Sr3MoO6 (P1)
functional: DFT-r2SCAN
effective mass m_n* for electrons 16° away from [10−1]: 2.0 m_e
conduction-band effective mass 12° off the ac-plane normal: 2.2 m_e
effective mass m_n* for electrons 10° away from [101]: 6.9 m_e

MgNiFe4O8 (C2/m)
functional: r2SCAN+U
effective mass of electrons along the crystallographic b axis: 1.1 m_e
electron mass parallel to the c-axis: 3.6 m_e
m_e* (⊥ bc): 26 m_e

manganese(II) phosphate (P2₁/c)
functional: r2SCAN+U
effective mass m_n* for electrons 6° away from [10−1]: 0.51 m_e
effective mass of electrons along the crystallographic b axis: 0.52 m_e
effective mass m_n* for electrons 24° away from [101]: 0.53 m_e

Li₃Y₂PuTe₆ (C2/m)
functional: r2SCAN+rVV10
effective mass of electrons along the crystallographic b axis: 5.8 m_e
electron mass parallel to the a-axis: 17 m_e